{"formula": "dissociation of adsorbed N2 into 2 N adatoms on Ru(0001) with NH preadsorbed at 9.8 nm⁻²", "case": "surface cell area 1.02 nm²", "xc": "optB88-vdW//rev-vdW-DF2", "remark": "the same calculation in rev-vdW-DF2 missed its lab check on clean surfaces' barriers; the layer rearranges into a higher form than its reference, and a lower one may exist; the barrier may be too high, as the path starts above the reactants' lowest state", "activation barrier from the adsorbed reactant [eV]": 2.57}